First-principles data

PtTiS4 [P2/m], at 4.5 GPa by PBE+D3(BJ) => theoretical energy gap 0.00 eV